Calculations on Sc2AuO2 (I4/mmm) with DFT (r2SCAN) yield a resistivity times mean free path, ρλ (along c) of 1279 10⁻¹⁶ Ω m².
Calculations on Ge13C (I-4m2) with r2SCAN+SOC yield a density of states within about 0.4 eV of the Fermi level of 0.073 states/eV per atom.
With DFT (r2SCAN), we obtain for FrAu3S2 (P-3m1) (remark: without LO-TO splitting) a top optical phonon of 328 cm⁻¹.
With PET-OMat-S (machine-learned potential), we obtain for FeCo4 (R-3m) a volume of 11 Å³ per atom.
Calculations on NaAu2AlF6 (R-3) (in the unit cell of NaAg2AlF6) with DFT-PBEsol (remark: doubtful) yield a static permittivity of 10.
With DFT (r2SCAN), we obtain for Rb2SeBr4I2 (C2/m) (remark: doubtful) a hole mass (harmonic mean over directions) of 1.130 m_e.
With DFT-PBEsol, we obtain for MgZn4Se2Te3 (R3m) a volume of 27 Å³ per atom.
Calculations on Hf2PdAg (Fm-3m) with hybrid DFT (HSE06) (remark: without LO-TO splitting) yield a top optical phonon of 126 cm⁻¹.
Calculations on Au3Ge (Pm-3m) with DFT (r2SCAN) yield a density of states within about 0.2 eV of the Fermi level of 0.279 states/eV per atom.
Calculations on Mn3ZnC (Pm-3m) with hybrid DFT (HSE06) yield a computed band gap of 0.0 eV.
With DFT-PBEsol, we obtain for Sr2PtH4 (I4/mmm) (biaxial ε∥ = -1%, (001) plane) an energy relative to the unstrained cell of 1.025 meV/atom and a mean in-plane stress, positive in tension of -1.034 GPa.
Calculations on Cd4SSe2Te (R3m) (biaxial ε∥ = -2%, (10-10) plane) with hybrid DFT (HSE06) yield a computed band gap of 0.8 eV.
With HSE06+D3(BJ), we obtain for Cd6TeS5 (Cm) an energy of formation of -0.6 eV per atom.
Calculations on Ti2PtNiGe2 (R3m) (+2% axial strain along [0001] at fixed cross-section) with DFT (r2SCAN) (remark: without LO-TO splitting) yield a top optical phonon of 288 cm⁻¹.
Calculations on CaSc2Se4 (I422) (in the unit cell of CaAl2Se4) with optB88-vdW yield a computed smallest direct gap of 1.008 eV.
With r2SCAN+D3(BJ), we obtain for Re3S4SeTe (Cm) a density of states within about 0.4 eV of the Fermi level of 0.371 states/eV per atom.
Calculations on MgCoSb (F-43m) with DFT (r2SCAN) yield a lattice constant a of 6.002 Å, a density of 6.297 g/cm³, a mean distance to the nearest neighbour of 2.599 Å and a mean distance from Co to its 8 nearest neighbours of 2.599 Å.
Calculations on Ti2Ni2GeSi (R3m) with DFT (LDA) yield a volume of 14 Å³ per atom.
Calculations on PbZn3SSe3 (Pmm2) with hybrid DFT (HSE06) yield a computed band gap of 1.4 eV.
Calculations on Mg2SSe (I-42d) with DFT (r2SCAN) yield a shear modulus (Hill average) of 19.59 GPa, a Young's modulus (Hill average) of 52.58 GPa, an elastic constant C11 of 69.90 GPa, an elastic constant C12 of 48.30 GPa and an elastic constant C13 of 48.32 GPa.
Calculations on InGaP2 (Cmmm) (pressurized to 1.5 GPa) with r2SCAN+D3(BJ) yield a volume of 23 Å³ per atom.
With PBEsol+DMFT, we obtain for PdTe2 (P-3m1) (-2.25% uniaxial strain along [0001]) a largest lasting moment of a d shell in the paramagnet of 0.030 μB, a largest instantaneous moment of a d shell of 0.811 μB and a mass enhancement of the quasiparticles of 1.019.
With DFT-PBEsol, we obtain for ScCdAlO4 (R3m) a mean electron mass of 0.44 electron masses.
With DFT-PBEsol, we obtain for CdPbSe2 (Pmc21) a hole mass (harmonic mean over directions) of 0.553 m_e.